Q: What does DFT-r2SCAN give for Cs₂UO₄ (I4/mmm)?
A: The low-frequency dielectric constant is 12.

Q: What does r2SCAN and r2SCAN+rVV10 give for CdZn₃Te₄ (P4̄3m)?
A: The low-frequency dielectric constant is 10.

Task: estimate the r2SCAN and HSE06 result for LiRhF₆ (R3̄).
Answer: low-frequency dielectric constant 6

Q: What does r2SCAN+U and HSE06 give for Co2B2O5 (P-1)?
A: The low-frequency dielectric constant is 8.

Q: What does r2SCAN+U and HSE06 give for Dy2Co(SO4)2(TeO3)2 (P-1)?
A: The low-frequency dielectric constant is 8.

Task: estimate the r2SCAN and r2SCAN+rVV10 result for ThTe₃ (P2₁/m).
Answer: low-frequency dielectric constant 13

Task: estimate the DFT-r2SCAN result for KCN₇ (P2₁/c).
Answer: low-frequency dielectric constant 4

Q: What does PBEsol+U give for SrNi₄O₈ (R3̄m)?
A: The low-frequency dielectric constant is 10.

Task: estimate the DFT-r2SCAN result for Sr₃CaPtO₆ (R3̄c).
Answer: low-frequency dielectric constant 12

Q: What does DFT-r2SCAN give for Mg₂ScNbO₆ (R3)?
A: The low-frequency dielectric constant is 20.

Task: estimate the DFT-r2SCAN result for Ag₃WO₃F₃ (R3).
Answer: low-frequency dielectric constant 16

Task: estimate the DFT-r2SCAN result for PbReO₄Cl (Pmn2₁).
Answer: low-frequency dielectric constant 22

Task: estimate the r2SCAN and r2SCAN+rVV10 result for BaSrMgAsP (Cmc2₁).
Answer: low-frequency dielectric constant 15

Q: What does r2SCAN and HSE06 give for SrGd2Al2O7 (I4/mmm)?
A: The low-frequency dielectric constant is 21.

Q: What does DFT-r2SCAN give for AgBiSF₂ (Cmcm)?
A: The low-frequency dielectric constant is 59.

Task: estimate the DFT-r2SCAN result for Sr2Ag2SeSF2 (P4mm).
Answer: low-frequency dielectric constant 17